BaSn$_{3}$(10-10) (P6$_{3}$/mmc) (top layer Ba, then Sn) was studied in DFT-r2SCAN, where its work function equals 2.58 eV.

Within DFT-r2SCAN, YCoC(101) (P4$_{2}$/mmc) (top layer half a plane of Co, then Y) is found to have a tensile surface stress averaged over directions of 2.0 N/m.